With PBEsol, we obtain for Si: silicon with 3 B, 1 N and 1 H added, and 3 Si removed, in charge state −2, structure 9b799a an E − E_start of 0.43 eV.